Nb_Ti in a-Ti38B25N37, mean over sites by DFT (r2SCAN) (remark: not checked against measurements; a learned potential made the glass; sites were chosen for an easy hop of the host's atom) => binding energy to a neighboring Ti vacancy (positive = attractive) -0.01 eV
B_Ti in a-Ru50Ti50, mean over sites by PBEsol on r2SCAN geometries (remark: not checked against measurements; a learned potential made the glass; only 1 site gave a value; sites were chosen for an easy hop of the host's atom) => binding energy to a neighboring Ti vacancy (positive = attractive) 0.55 eV, jump barrier into an adjacent titanium vacancy 0.30 eV